Calculated properties

Task: estimate the DFT (r2SCAN) result for Bi on Hf's site in amorphous Hf41Si11N48 (mean over sites) (remark: not checked against measurements; a learned potential made the glass; only 2 sites gave a value; sites were chosen for an easy hop of the host's atom).
Answer: binding energy of the solute–V_Hf pair at neighbouring sites (positive = bound) -0.38 eV and activation energy offset from hafnium self-diffusion by vacancy hopping (migration energy difference minus vacancy binding energy) -0.40 eV